DFT results

- O vacancy with added S near the interface of SiO2 on Si3N4, 0.2 Å into the amorphous Si3N4 from interface 1: HISS (remark: one site in one model; shallow levels aren't counted) stable defect charge from VBM to CBM of amorphous Si3N4 0.00 e